Simulation summary

Q: What does r²SCAN+rVV10 give for an isolated Mo adatom at the A-type step (square microfacet) of Cu(111) (remark: this method missed its lab check on metal adatoms; one such structure, met by chance)?
A: The adsorption energy from the isolated gas-phase atom, surface-incorporated or rearranged configuration is -3.535 eV.